- Bi3SbS6 (space group P21/m): r²SCAN+rVV10 sulfur 3p occupation number per atom 4.6, sulfur 3p band centre (filled states only, valence band top at zero) -2.33 eV
- tetragonal Ba2Pd4ZnGe3 (space group P-4m2, tetragonal): r²SCAN germanium 4s occupation number per atom 1.6, centroid of the occupied Ge 4s PDOS (EF = 0) -8.52 eV, germanium 4p occupation number per atom 3.1, centroid of the occupied Ge 4p PDOS (EF = 0) -2.75 eV
- C8H2Cu2O6 (space group R-3): r²SCAN+rVV10 copper 3d occupation number per atom 9.3, copper 3d band centre (filled states only, valence band top at zero) -2.45 eV, hydrogen 1s occupation number per atom 0.7, hydrogen 1s band centre (filled states only, valence band top at zero) -6.32 eV, carbon 2p occupation number per atom 2.3, carbon 2p band centre (filled states only, valence band top at zero) -5.67 eV
- tetragonal Cu2FeGeS4 (space group I-42m, tetragonal): r²SCAN germanium 4p occupation number per atom 2.2, sulfur 3p occupation number per atom 4.8, sulfur 3p band centre (filled states only, valence band top at zero) -4.25 eV
- Cs3BaSr2Cl9 (space group P-3m1): r²SCAN+rVV10 cesium 5p occupation number per atom 6.0, cesium 5p band centre (filled states only, valence band top at zero) -6.21 eV, barium 5p occupation number per atom 6.0, barium 5p band centre (filled states only, valence band top at zero) -9.87 eV, chlorine 3p occupation number per atom 5.8, chlorine 3p band centre (filled states only, valence band top at zero) -0.72 eV
- tetragonal Nd2AlO3N (space group I4mm, tetragonal): r²SCAN nitrogen 2p occupation number per atom 4.2, nitrogen 2p band centre (filled states only, valence band top at zero) -1.18 eV
- trigonal caesium hexafluorotitanate (space group P-3m1, trigonal): r²SCAN cesium 5p occupation number per atom 5.9, cesium 5p band centre (filled states only, valence band top at zero) -3.89 eV, titanium 3d occupation number per atom 1.7, titanium 3d band centre (filled states only, valence band top at zero) -2.18 eV, fluorine 2p occupation number per atom 5.6, fluorine 2p band centre (filled states only, valence band top at zero) -1.05 eV
- rhombohedral LiTlSn2I6 (space group R3, rhombohedral): r²SCAN+rVV10 thallium 6s occupation number per atom 2.0, thallium 6s band centre (filled states only, valence band top at zero) -4.73 eV, thallium 6p occupation number per atom 1.0, tin 5s occupation number per atom 1.9, tin 5s band centre (filled states only, valence band top at zero) -5.97 eV, tin 5p occupation number per atom 1.7
- tetragonal K4Nb8SiO18(PO4)4 (space group P-4m2, tetragonal): r²SCAN phosphorus 3p occupation number per atom 1.0, phosphorus 3p band centre (filled states only, valence band top at zero) -5.74 eV, oxygen 2p occupation number per atom 4.9, oxygen 2p band centre (filled states only, valence band top at zero) -2.86 eV
- orthorhombic Ta4BTe4 (space group Pbam, orthorhombic): r²SCAN+rVV10 tantalum 5d occupation number per atom 4.0, centroid of the occupied Ta 5d PDOS (EF = 0) -2.58 eV, boron 2p occupation number per atom 2.5, centroid of the occupied B 2p PDOS (EF = 0) -4.03 eV, tellurium 5s occupation number per atom 1.8, centroid of the occupied Te 5s PDOS (EF = 0) -11.21 eV
- monoclinic LaGaGe (space group Cc, monoclinic): r²SCAN gallium 4p occupation number per atom 2.1, centroid of the occupied Ga 4p PDOS (EF = 0) -3.27 eV, germanium 4s occupation number per atom 1.2, centroid of the occupied Ge 4s PDOS (EF = 0) -9.17 eV, germanium 4p occupation number per atom 2.8, centroid of the occupied Ge 4p PDOS (EF = 0) -3.14 eV
- orthorhombic LaScNi10 (space group Pmmm, orthorhombic): r²SCAN nickel 3d occupation number per atom 8.8, centroid of the occupied Ni 3d PDOS (EF = 0) -1.99 eV
- monoclinic Rb6Au5Cl (space group C2/m, monoclinic): r²SCAN rubidium 4p occupation number per atom 6.0, rubidium 4p band centre (filled states only, valence band top at zero) -10.00 eV, gold 5d occupation number per atom 10, gold 5d band centre (filled states only, valence band top at zero) -1.18 eV, chlorine 3p occupation number per atom 5.8, chlorine 3p band centre (filled states only, valence band top at zero) -1.96 eV
- trigonal K3FeTe2O9 (space group P-3m1, trigonal): r²SCAN+U tellurium 5p occupation number per atom 1.3, centroid of the occupied Te 5p PDOS (EF = 0) -5.86 eV, oxygen 2p occupation number per atom 5.1, centroid of the occupied O 2p PDOS (EF = 0) -2.35 eV
- Cs4SrCl6 (space group R-3c): r²SCAN+rVV10 cesium 5p occupation number per atom 6.0, cesium 5p band centre (filled states only, valence band top at zero) -5.82 eV, chlorine 3p occupation number per atom 5.8, chlorine 3p band centre (filled states only, valence band top at zero) -0.53 eV
- rhombohedral Sn3W(PO4)6 (space group R3, rhombohedral): r²SCAN tin 5s occupation number per atom 0.6, tin 5s band centre (filled states only, valence band top at zero) -8.42 eV, tin 5p occupation number per atom 0.9, tin 5p band centre (filled states only, valence band top at zero) -5.67 eV, tungsten 5d occupation number per atom 3.1, tungsten 5d band centre (filled states only, valence band top at zero) -5.36 eV